We ran PET-OMat-S+D3(BJ) (machine-learned potential) on SnGe3O8 (C2/m) (+0.5% uniaxial strain along [001]) and found that its E_strain is 0.156 meV atom⁻¹ and its uniaxial normal stress (compression negative) is 0.981 GPa.
When GeSi₄C₅ (No. 160) (under 2.5 GPa) is calculated with GFN1-xTB (tight binding), the average volume per atom is 11.5 Å^3/atom.
We ran WC on Zn₃Cd₂S₄Se (No. 160) (under 1.5 GPa) and found that its effective mass of electrons is 0.14 m0.
We ran GGA-PBEsol on Ge₃Si₃N₈ (No. 174) (+1% [0001] uniaxial strain) and found that its a-axis length is 7.819 Å, its c-axis lattice parameter is 3.025 Å, its ρ is 4.294 g cm⁻³, its average nearest-neighbor distance ⟨d_NN⟩ is 1.769 Å, its minimum first-shell distance around N is 1.736 Å and its maximum first-shell N–neighbour separation r_max is 1.857 Å.